DFT results

HfFeGe (P$\bar{6}$2m)
functional: DFT (r2SCAN)
bulk modulus: 146 GPa

Sb(SH)S (Pnma)
functional: r2SCAN+rVV10
bulk modulus: 23 GPa

In$_4$As$_3$P (P$\bar{4}$3m)
functional: r2SCAN+rVV10
bulk modulus: 63 GPa

GdFeO3-type YVO$_3$
functional: r2SCAN+rVV10
bulk modulus: 204 GPa

CeCrB4 (Pbam)
functional: DFT (r2SCAN)
bulk modulus: 198 GPa

CaNbO$_3$ (Pnma)
functional: DFT (PBEsol)
bulk modulus: 176 GPa

Pd$_3$Se$_8$ (R$\bar{3}$)
functional: DFT (r2SCAN)
bulk modulus: 62 GPa

PbTiO$_4$ (I4$_1$md)
functional: r2SCAN+U
bulk modulus: 186 GPa

LuNiGa (Pnma)
functional: DFT (r2SCAN)
bulk modulus: 110 GPa

Sr$_4$Fe$_6$O$_{13}$ (Iba2)
functional: r2SCAN+U
bulk modulus: 126 GPa

L12 MnZn$_3$
functional: DFT (r2SCAN)
bulk modulus: 95 GPa

Ti4Cd3 (I4/mmm)
functional: DFT (r2SCAN)
bulk modulus: 95 GPa

PdAg$_2$ (P$\bar{3}$m1)
functional: DFT (r2SCAN)
bulk modulus: 128 GPa

Mg$_2$HgZnS$_4$ (I$\bar{4}$2m)
functional: DFT (r2SCAN)
bulk modulus: 63 GPa

perovskite CdVO$_3$ (Pnma)
functional: DFT (r2SCAN)
bulk modulus: 210 GPa

CaMg$_4$Pd$_2$ (P4$_2$/mnm)
functional: DFT (r2SCAN)
bulk modulus: 57 GPa